Simulation summary

According to DFT (r2SCAN), an O atom (neighbours Ga at 1.83 Å (which has 4 O), Ga at 1.85 Å (4 O), In at 2.30 Å (3 O); 2.96 Å from the defect) at an O vacancy holding one H (charge -1; as H on metal; the missing O was bonded to 2 In and 1 Zn; nearest metals In at 1.9 Å, In at 2.0 Å, In at 2.6 Å, Ga at 3.2 Å and Ga at 3.3 Å) in amorphous phase of InGaZnO4 (270 K/ps quench) (remark: such values missed their lab check; a learned potential made the glass; metals trap two of the electrons, and in HSE06 such forms are almost never as stable as charge +1; includes a lasting rearrangement of the glass) has a nuclear quadrupole coupling constant C_Q of ¹⁷O of 5.49 MHz and an electric-field-gradient (EFG) asymmetry η of 0.68. At the r2SCAN ΔSCF on r2SCAN+rVV10 geometries level, a Cl atom (in C2H5Cl3Mo; bonded to Mo; one of 2 alike) of the adsorbed product of the step O-MoCl4* + BEt3 → O-MoEtCl3* + BEt2Cl (earlier: MoCl5 binds at O-H and loses Cl as HCl) on α-cristobalite SiO2 (101) with silanol number αOH = 4.9 nm⁻² (single silanols) (coverage 0.61 per nm²) (remark: its lab check passed, but had no case like this; the product may have lower forms) shows a Cl 2p3/2 binding energy (referenced to the vacuum level of the adsorbate-free surface, calibrated to one measured line) of 204.78 eV.